Calculated properties

- AlCoFe2 [Immm]: DFT (PBEsol) λ_ep (minority spin) 0.26, electron–phonon transport coupling constant λ_tr for minority-spin carriers 0.28
- MnP2S6 [C2], at 600 K: r2SCAN+rVV10 lattice thermal conductivity (k_L) 4.7 W m⁻¹ K⁻¹, lattice thermal conductivity κ_pure of isotopically pure material 4.7 W m⁻¹ K⁻¹, lattice thermal conductivity κ_L for 100 nm grains 3.3 W m⁻¹ K⁻¹, thermal diffusivity due to phonons 2.5 mm²/s, constant-volume volumetric heat capacity ρc_v 1.89 MJ/(m³ K), heat-capacity-weighted anharmonic linewidth (% of frequency) 1.8